DFT results

We ran r²SCAN on the Σ3 (112)[11̄0] symmetric tilt CSL boundary in CsCl-type RhAl with Al substituted by Rh (antisite atoms at a planar density of 1 per 0.87 nm²) (remark: not checked against measurements) and found that its segregation energy at the most stable site, relative to a substitutional site in bulk RhAl (negative = favorable segregation) is -0.99 eV.